DFT results

Within DFT (r2SCAN), the (1 0 0) surface of HfCaS3 (Pnma) (film thickness 7.0 Å) is found to have an IP of 6.17 eV. Within HISS, a 2D sheet of Sn2ZrS2Se4 (C2/m) (thickness of 2 layers) is found to have an IP of 6.80 eV. Within DFT (LDA), the (1 1 1) surface of cubic HfCs2Br6 (film thickness 18.7 Å) is found to have an IP of 6.45 eV. Within r2SCAN+D3(BJ), the (11-20) surface of Ga2In2AsSb3 (P3m1) (film thickness 4.4 Å) is found to have an IP of 5.36 eV. The (1 0 0) surface of VTiC (I-4m2) (film thickness 4.1 Å) was studied in DFT (r2SCAN), where its IP equals 3.63 eV. The (100) surface of Rb2AgBiCl6 (I4/m) (11.0 Å film) was studied in r2SCAN+D3(BJ)-ATM, where its IP equals 5.96 eV. A (11-20) film of Y2PtAs2 (about 8 Å thick (on the ordered crystal's own axes)) was studied in hybrid DFT (HSE06) (remark: doubtful: this k-mesh is coarse for a metal), where its IP equals 4.00 eV. Within r2SCAN+D3(BJ)-ATM, a 2D sheet of ZrHfS2Se2 is found to have an IP of 6.22 eV. The (010) surface of BaV2O6 (P21/c) (5.3 Å film) was studied in hybrid DFT (HSE06), where its IP equals 7.44 eV. Within hybrid DFT (HSE06), the (100) surface of Cd2STe (Pmn21) (8.7 Å film) is found to have an IP of 6.16 eV. The (010) surface of Al2BAs3 (Imm2) (11.4 Å film) was studied in WC, where its IP equals 4.61 eV. The (0 0 1) surface of InHBr (C2/m) (film thickness 4.5 Å) was studied in MVS, where its IP equals 5.86 eV. Within DFT (r2SCAN), the (0 1 0) surface of InAgMg2S4 (Cm) (film thickness 8.1 Å) is found to have an IP of 5.89 eV. The (0 1 0) surface of VCsSSe2 (P-1) (film thickness 19.7 Å) was studied in hybrid DFT (HSE06) (remark: doubtful: the cell may not be fully relaxed), where its IP equals 4.19 eV. Within hybrid DFT (HSE06), the (1 1 0) surface of Sn2BaO3 (C2/c) (film thickness 10.0 Å) is found to have an IP of 4.35 eV. Measurements on Cu2O (Pn-3m) find an ionisation energy of 5.4 eV. Within DFT-PBEsol, the (1 0 0) surface of Cu2O (Cmcm) (film thickness 5.5 Å) is found to have an IP of 4.75 eV.